First-principles data

Q: What does HSE06 give for CoMn2Ni (No. 187) (remark: doubtful: the run may have ended in a false, metastable or unconverged electronic or spin state)?
A: The incompressibility is 289 GPa.

Q: What does MACE-MPA-0 (machine-learned potential) give for Hf5Rh (No. 12)?
A: The incompressibility is 137 GPa.

Q: What does MACE-MPA-0+D3(BJ) (machine-learned potential) give for CCl2Er2 (No. 164)?
A: The incompressibility is 36 GPa.

Task: estimate the HSE06 result for Cu6GeMg (No. 123) (remark: doubtful: it relaxed to a cell whose proportions differ from the given one's by over 8%).
Answer: incompressibility 107 GPa